First-principles data

* B₄PAsBiSb (Pm): GGA-PBEsol average volume per atom 15.7 Å³/atom
* manganese diboride (P6/mmm): MACE-MPA-0 (machine-learned potential) (remark: not the ground state) lowest optical-branch frequency at the BZ center (negative for an imaginary mode) 384.0 cm-1